Calculated properties

Compound & System & Method & Remark & Defect passivation energy (products minus reactants) for a molecular H2 reservoir, with EF midway between the VBM and CBM of 4H-SiC [eV] \\
\hline
carbon dangling bond (three silicon neighbors) with added hydrogen near the interface between SiO2 and the polar faces of 4H-SiC (model 4) & 0.9 Å from the SiO2/4H-SiC(000-1) C-face interface (interface 2), on the 4H-SiC side & DFT-HSE06 & one site in one model; a lower structure may be missing; this method missed its lab check & -2.16 \\